trigonal In2 Rh2 Sn1 (P-3m1) / MS-PBEl / formation energy: -0.45 eV atom⁻¹
rhombohedral Hf2 Ir1 Mn3 (R-3m) / optPBE-vdW (remark: not the ground state; doubtful) / formation energy: -0.47 eV atom⁻¹
rhombohedral ordered CdS0.25Te0.75 (R3m) / DFT (LDA) (remark: doubtful: it includes the strain energy of another functional's geometry) / formation energy: -0.39 eV atom⁻¹
cubic Fe1 Mn2 Pb1 (F-43m) / RPA@PBEsol (remark: not the ground state; doubtful: it includes the strain energy of another functional's geometry) / formation energy: 0.35 eV atom⁻¹
monoclinic Cs1 In1 Se1 (C2/m) / DFT-PBEsol / formation energy: -0.72 eV atom⁻¹
orthorhombic Cd3 Pb1 Te4 (Pmm2) / DFT-HSE06 / formation energy: -0.49 eV atom⁻¹
trigonal La3 S1 Te2 (P-3m1) / DFT-HSE06 / formation energy: -1.98 eV atom⁻¹
rhombohedral Ta1 W4 (R-3m) / RPA@r2SCAN / formation energy: -0.06 eV atom⁻¹